crystal, symmetry, case, theory, E_vac − E_CBM [eV]
(110)-oriented ordered Si₁.₅Ge₀.₅C surface, #20, film thickness 9.1 Å, DFT (LDA), 4.37